Calculated properties

| Compound | Case | Functional | Remark | Result |
|---|---|---|---|---|
| amorphous Si3N4 with 4.3×10¹⁴ cm⁻² NH2 and 4.3×10¹⁴ cm⁻² NH | (cyclopentadienyl)tris(dimethylamido)hafnium adsorbed on a full inhibitor layer of acetic acid (bound by AcOH + NH2* → C2H3O2* + NH3; 4.3 per nm²), less one molecule per cell,, supercell area of 1.16 nm² | transition-state theory on rev-vdW-DF2//r²SCAN+rVV10 | not checked against measurements; one patch of a glass that a learned potential made; the slab has a lower form; with estimated vibrations | lg(k_des/s⁻¹), molecular desorption, T = 150 °C 11.8 |
| bare Ru(0001) | (1,3-cyclohexadiene)(p-cymene)ruthenium adsorbed on a full inhibitor layer of bis(dimethylamino)dimethylsilane (bound by SiMe2(NMe2)2 → SiC6H17N2* + ½ H2; 1.9 per nm²), 1.57 nm² cell | transition-state theory on rev-vdW-DF2//r²SCAN+rVV10 | not checked against measurements; with estimated vibrations | lg(k_des/s⁻¹), molecular desorption, T = 150 °C 12.7 |
| amorphous Al2O3 with 7.2 OH per nm² | bis(ethylcyclopentadienyl)ruthenium adsorbed on a full inhibitor layer of acetylacetone (enol) (bound by Hacac + OH* → C5H7O2* + H2O; 3.6 per nm²), less one molecule per cell,, 1.11 nm² cell | transition-state theory on rev-vdW-DF2//r²SCAN+rVV10 | not checked against measurements; one patch of a glass that a learned potential made; the slab has a lower form; with estimated vibrations | lg(k_des/s⁻¹), molecular desorption, T = 150 °C 11.8 |
| a-SiO2 with a surface OH coverage of 4.1 per nm² | Mo(CO)6 adsorbed on a full inhibitor layer of bis(dimethylamino)dimethylsilane (bound by SiMe2(NMe2)2 + H* → SiC4H12N* + C2H7N; 2.1 per nm²), supercell area of 1.45 nm² | transition-state theory on rev-vdW-DF2//r²SCAN+rVV10 | not checked against measurements; one patch of a glass that a learned potential made; the slab has a lower form; with estimated vibrations | lg(k_des/s⁻¹), molecular desorption, T = 150 °C 12.3 |
| bare molybdenum(110) | H2 adsorbed on a full inhibitor layer of chlorotrimethylsilane (bound by SiMe3Cl → SiC3H9* + Cl*; 2.0 per nm²), supercell area of 1.54 nm² | transition-state theory on optB88-vdW//r²SCAN+rVV10 | r2SCAN+rVV10 missed its lab check on layers' densities and losses | lg(k_des/s⁻¹), molecular desorption, T = 350 °C 13.1; lg(k_des/s⁻¹), molecular desorption, T = 450 °C 13.1 |
| silicon (100) surface, 2×1 dimer reconstruction, with one hydrogen atom on each dimer atom | tricarbonyl(2,3-dimethylbutadiene)ruthenium adsorbed, supercell area of 1.18 nm² | transition-state theory on HSE06-D3(BJ)//r²SCAN+rVV10 | not checked against measurements | lg(k_des/s⁻¹), molecular desorption, T = 150 °C 11.1; lg(k_des/s⁻¹), molecular desorption, T = 250 °C 12.4 |
| wurtzite CoO(0001) with 5.7 bridging OH per nm² (a model of native cobalt oxide) | acetylacetone (enol) adsorbed, supercell area of 1.40 nm² | transition-state theory on rev-vdW-DF2//r²SCAN+rVV10 | not checked against measurements; this method nearly closes the oxide's gap | lg(k_des/s⁻¹), molecular desorption, T = 150 °C 12.0 |
| amorphous MoO3 with 4.1 OH per nm² (a model of molybdenum's native oxide), carrying the product of O-H* + MoO2Cl2 → O-MoO2Cl* + HCl | H2 adsorbed, supercell area of 1.46 nm² | transition-state theory on rev-vdW-DF2//r²SCAN+rVV10 | not checked against measurements; one patch of a glass that a learned potential made; the precursor's own reaction is doubtful | lg(k_des/s⁻¹), molecular desorption, T = 150 °C 12.1; lg(k_des/s⁻¹), molecular desorption, T = 250 °C 12.0; lg(k_des/s⁻¹), molecular desorption, T = 350 °C 11.9; lg(k_des/s⁻¹), molecular desorption, T = 450 °C 11.8 |